Calculated properties

the product complex of the gas-phase reaction CH3CH2OH + Si(OCH3)(OSiH3)3 → CH3OH + Si(OSiH3)3(OCH2CH3), singlet; second reactant: a molecular model of a methoxy group; surface modeled: silica
functional: PW6B95-D3(BJ)//ωB97X-D3(BJ)
remark: not checked against measurements
H(298 K) − ΣH(free reactants, 298 K): -34.2 kJ mol⁻¹

association complex formed by GaF$_3$ and Si$_2$H$_6$ in the gas phase before they exchange ligands to yield GaHF$_2$ and SiH$_3$SiH$_2$F, singlet
functional: ωB97M-V//ωB97X-D3(BJ)
remark: not checked against measurements
H(298 K) − ΣH(free reactants, 298 K): -38.5 kJ mol⁻¹

gas-phase MoOF$_4$ + AlH(CH$_3$)$_2$ ligand-exchange product complex before dissociation into MoH(O)F$_3$ and Al(CH$_3$)$_2$F, singlet
functional: PBE0-D3(BJ)//ωB97X-D3(BJ)
remark: not checked against measurements
H(298 K) − ΣH(free reactants, 298 K): -194.1 kJ mol⁻¹

intermediate species in the vapor-phase ligand exchange of TiF$_4$ with AlH(CH$_3$)$_2$ producing TiHF$_3$ and Al(CH$_3$)$_2$F, singlet, with both the old and the new bonds
functional: ωB97M-V//ωB97X-D3(BJ)
remark: not checked against measurements
H(298 K) − ΣH(free reactants, 298 K): -95.7 kJ mol⁻¹

entrance-channel complex of the protolysis RhCl(CO)2(g) + (CH3)2NNH2(g) → Rh(CH3N(CH3)NH)(CO)2(g) + HCl(g), singlet state
functional: PBE0-D3(BJ)//ωB97X-D3(BJ)
remark: not checked against measurements
H(298 K) − ΣH(free reactants, 298 K): -155.4 kJ mol⁻¹

the reactant complex of the gas-phase reaction Hf(CH3O)(MeCp)2(CH3) + B(OH)(OSiH3)2 → Hf(OB(OSiH3)2)(CH3O)(MeCp)(CH3) + MeCpH, singlet; second reactant: a molecular model of boron's hydroxyl; surface modeled: silica; MeCpH: 1-methylcyclopentadiene
functional: r2SCAN-D4//ωB97X-D3(BJ)
remark: not checked against measurements
H(298 K) − ΣH(free reactants, 298 K): -57.4 kJ mol⁻¹

gas-phase NbF$_5$ + SiH(CH$_3$)$_3$ ligand-exchange product complex before dissociation into NbHF$_4$ and SiF(CH$_3$)$_3$, singlet
functional: PW6B95-D3(BJ)//ωB97X-D3(BJ)
remark: not checked against measurements
H(298 K) − ΣH(free reactants, 298 K): -33.0 kJ mol⁻¹

prereactive complex in the gas-phase abstraction reaction of H atoms with ScCl$_3$ forming ScCl$_2$ and HCl, doublet
functional: r2SCAN-D4//ωB97X-D3(BJ)
remark: not checked against measurements
H(298 K) − ΣH(free reactants, 298 K): -33.5 kJ mol⁻¹